Computed values

We ran r2SCAN on tetragonal BaO2 in I4/mmm (+1.2% shear strain between [001] and [110]) and found that its calculated E$_{g}$ (direct) is 2.692 eV.